First-principles data

[HISS] Sn on Ga's site with added H near the interface of amorphous Al2O3 on amorphous InGa3Zn2O8, 2.2 Å into the amorphous InGa3Zn2O8 from interface 1 (remark: one site in one model; shallow levels aren't counted): stable charge across the gap of amorphous InGa3Zn2O8 = 2 e
[DFT-r2SCAN] oxygen vacancy with 2 incorporated fluorine atoms near the interface of amorphous HfO2 on amorphous InGa3Zn2O8, in the amorphous InGa3Zn2O8, 2.5 Å away from interface 1 (remark: one site in one model; shallow levels aren't counted): stable charge across the gap of amorphous InGa3Zn2O8 = 0.00 e